BaCaCu2P2 in P-3m1 by PET-MAD-S 1.6 (machine-learned potential) -> elastic constant C44 43.30 GPa, Poisson's ratio (Hill average) 0.219, longitudinal speed of sound in a polycrystal 5.160 km/s, transverse speed of sound in a polycrystal 3.094 km/s, elastic Debye temperature 371.3 K
BaSrCa2Sb2O in I4mm by SevenNet-0 (machine-learned potential) -> elastic constant C44 16.43 GPa, Poisson's ratio (Hill average) 0.295, longitudinal speed of sound in a polycrystal 3.606 km/s, transverse speed of sound in a polycrystal 1.944 km/s, elastic Debye temperature 208.2 K